DFT results

BaPbScNbO6 [R3] was studied in r2SCAN, where its mean electron effective mass equals 0.88 m_e.

MgCeCu$_{2}$ [P6$_{3}$/mmc, #194] was studied in PBEsol (remark: doubtful: the average over energy may be far from the value at the Fermi level itself, and can even change the other way), where its density of states within about 0.2 eV of the Fermi level equals 1.858 states/eV per atom.

Within MACE-MPA-0 (machine-learned potential), Ca₂RuSbO₆ [C2/m] is found to have a formation energy of -2.07 eV/atom.

Li4Sr4Bi3Sb [I4mm] was studied in PBEsol, where its volume equals 28.1 Å³/atom.

HfNbSnS$_{6}$ [Cm, #8] was studied in r2SCAN+D3(BJ), where its density of states within about 0.2 eV of the Fermi level equals 0.286 states/eV per atom.

Within vdW-DF2, Cu$_{4}$InSn$_{2}$Sb [I4/mmm, #139] is found to have a formation energy of 0.16 eV/atom.

Within HSE06+D3(BJ), C5H8NO3PS [P21/c] (at 1.5 GPa) (remark: doubtful) is found to have a hole mass (harmonic mean over directions) of 4.313 m_e.

Cd$_{3}$Hg$_{3}$S$_{2}$Se$_{4}$ [P3m1, #156] was studied in HSE06, where its density equals 6.490 g/cm³, its mean distance to the nearest neighbour equals 2.613 Å, its lattice constant a equals 4.302 Å, its lattice constant c equals 21.05 Å and its mean distance from the Hg site to its 4 nearest neighbours equals 2.639 Å.

TiRuO4 [C2/m] was studied in SevenNet-0 (machine-learned potential) (remark: without LO-TO splitting), where its highest zone-center phonon frequency equals 795 cm-1.

Ta3Cd2 [I4/mmm] was studied in MACE-MPA-0 (machine-learned potential) (remark: doubtful: it relaxed to a cell whose proportions differ from the given one's by over 8%), where its bulk modulus equals 97 GPa.

Within r2SCAN, TiW$_{2}$Mn [P4/nmm, #129] is found to have a computed band gap of 0.00 eV.

Within PBEsol, Eu$_{2}$PBr [R$\bar{3}$m, #166] (uniaxial strain ∥ [11$\bar{2}$0]: +1%) (remark: doubtful: the average over energy may be far from the value at the Fermi level itself, and can even change the other way) is found to have a density of states within about 0.2 eV of the Fermi level of 2.585 states/eV per atom.